{"compound": "monoclinic HfO2", "space_group": "P2_1/c, no. 14", "system": "Lu_Hf–Y_Hf complex, charge 0, atom: Lu with 7 O at 2.13 to 2.32 Å, part of the defect", "method": "DFT-r2SCAN", "ground-state Bader charge of Lu [e]": 2.18}